Simulation summary

Q: What does r2SCAN meta-GGA give for orthorhombic Y4RhCu3 [Pmm2, #25]?
A: The ε2 at 0.5 eV excluding the intraband (Drude) term is 69, the ε2 at 0.75 eV excluding the intraband (Drude) term is 53, the ε2 at 1 eV excluding the intraband (Drude) term is 39, the ε2 at 1.25 eV excluding the intraband (Drude) term is 29, the ε2 at 1.5 eV excluding the intraband (Drude) term is 22 and the ε2 at 2 eV excluding the intraband (Drude) term is 13.

Q: What does r2SCAN meta-GGA give for monoclinic Y2RuZn2 [C2/m, #12]?
A: The ε2 at 0.5 eV excluding the intraband (Drude) term is 80, the ε2 at 0.75 eV excluding the intraband (Drude) term is 52, the ε2 at 1 eV excluding the intraband (Drude) term is 40, the ε2 at 1.25 eV excluding the intraband (Drude) term is 27, the ε2 at 1.5 eV excluding the intraband (Drude) term is 24 and the ε2 at 2 eV excluding the intraband (Drude) term is 18.

Q: What does r2SCAN meta-GGA give for orthorhombic Ca2AgNiN2 [Pmmm, #47]?
A: The ε2 at 3 eV excluding the intraband (Drude) term is 6.2 and the ε2 at 5 eV excluding the intraband (Drude) term is 4.7.

Task: estimate the r2SCAN meta-GGA result for monoclinic Sc6Si2PSe3 [C2/m, #12].
Answer: ε2 at 0.5 eV excluding the intraband (Drude) term 1.9, ε2 at 0.75 eV excluding the intraband (Drude) term 5.5, ε2 at 1 eV excluding the intraband (Drude) term 10, ε2 at 1.25 eV excluding the intraband (Drude) term 13, ε2 at 1.5 eV excluding the intraband (Drude) term 15 and ε2 at 2 eV excluding the intraband (Drude) term 13